Computed values

monoclinic AgBr₂Cl (Cm, monoclinic) | r2SCAN + spin-orbit coupling | spin splitting of the valence band 0.00 meV | valence-band spin-splitting coefficient α 0.11 eV Å | magnitude of the conduction-band spin splitting 0.00 meV | spin-splitting parameter α of the conduction band 0.08 eV Å
orthorhombic BaCo₂O₄ (Pmmn, orthorhombic) | r2SCAN + spin-orbit coupling | spin splitting of the valence band 0.00 meV | valence-band spin-splitting coefficient α 0.00 eV Å | magnitude of the conduction-band spin splitting 0.00 meV | spin-splitting parameter α of the conduction band 0.00 eV Å
orthorhombic Ba₃MoN₄ (Pbca, orthorhombic) | r2SCAN + spin-orbit coupling | spin splitting of the valence band 0.00 meV | valence-band spin-splitting coefficient α 0.00 eV Å | magnitude of the conduction-band spin splitting 0.00 meV | spin-splitting parameter α of the conduction band 0.00 eV Å
rhombohedral Tl₂PtU₃O₁₂ (R-3m, rhombohedral) | r2SCAN + spin-orbit coupling | spin splitting of the valence band 0.00 meV | valence-band spin-splitting coefficient α 0.00 eV Å | magnitude of the conduction-band spin splitting 0.00 meV | spin-splitting parameter α of the conduction band 0.00 eV Å
tetragonal Na₂AgBr₂Cl (I4/mmm, tetragonal) | r2SCAN + spin-orbit coupling | spin splitting of the valence band 0.00 meV | valence-band spin-splitting coefficient α 0.00 eV Å | magnitude of the conduction-band spin splitting 0.00 meV | spin-splitting parameter α of the conduction band 0.00 eV Å
orthorhombic Y₂W₃O₁₂ | r2SCAN + spin-orbit coupling | spin splitting of the valence band 0.00 meV | valence-band spin-splitting coefficient α 0.00 eV Å | magnitude of the conduction-band spin splitting 0.00 meV | spin-splitting parameter α of the conduction band 0.00 eV Å
orthorhombic BaLaAuTe₂Se (Cmcm, orthorhombic) | r2SCAN + spin-orbit coupling | spin splitting of the valence band 0.00 meV | valence-band spin-splitting coefficient α 0.00 eV Å | magnitude of the conduction-band spin splitting 0.00 meV | spin-splitting parameter α of the conduction band 0.00 eV Å
RbVOF4 (P21/c) | r2SCAN + spin-orbit coupling | spin splitting of the valence band 0.00 meV | valence-band spin-splitting coefficient α 0.00 eV Å | magnitude of the conduction-band spin splitting 0.00 meV | spin-splitting parameter α of the conduction band 0.00 eV Å